First-principles data

| Formula | Space group | Case | Functional | Remark | Result |
|---|---|---|---|---|---|
| YZrGe | I4/mmm | (001) surface | PET-MAD, on structures that it relaxed and DFT didn't | on (001), nearest to Ge and Y | barrier to splitting gaseous NH3 by a learned potential, which relaxed the structures 0.06 eV; barrier to splitting adsorbed NH3 by a learned potential, which relaxed the structures 0.95 eV; transition-state energy for splitting NH3 by a learned potential, which relaxed the structures 0.06 eV |
| ThCoGe | Pnma | (010) surface | PET-MAD (on structures that it relaxed, not DFT) | - | barrier to splitting gaseous NH3 by a learned potential, which relaxed the structures 0.00 eV; barrier to splitting adsorbed NH3 by a learned potential, which relaxed the structures 0.92 eV |
| BaMg2Ag3 | #139 | (001) surface | PET-MAD (on structures that it relaxed, not DFT) | - | barrier to splitting gaseous NH3 by a learned potential, which relaxed the structures 0.12 eV; barrier to splitting adsorbed NH3 by a learned potential, which relaxed the structures 0.65 eV |
| LiLaSnSb | #129 | (111) surface | PET-MAD (on structures that it relaxed, not DFT) | - | barrier to splitting gaseous NH3 by a learned potential, which relaxed the structures 0.10 eV; barrier to splitting adsorbed NH3 by a learned potential, which relaxed the structures 1.17 eV |
| LaMgSnSb | #129 | (102) surface | PET-MAD (on structures that it relaxed, not DFT) | - | barrier to splitting gaseous NH3 by a learned potential, which relaxed the structures 0.00 eV; barrier to splitting adsorbed NH3 by a learned potential, which relaxed the structures 0.80 eV |
| ThMn2Si2 | #139 | (001) surface | PET-MAD (on structures that it relaxed, not DFT) | - | barrier to splitting gaseous NH3 by a learned potential, which relaxed the structures 0.05 eV; barrier to splitting adsorbed NH3 by a learned potential, which relaxed the structures 0.84 eV |
| YCo2Si2 | #139 | (001) surface | PET-MAD (on structures that it relaxed, not DFT) | - | barrier to splitting gaseous NH3 by a learned potential, which relaxed the structures 0.00 eV; barrier to splitting adsorbed NH3 by a learned potential, which relaxed the structures 0.90 eV |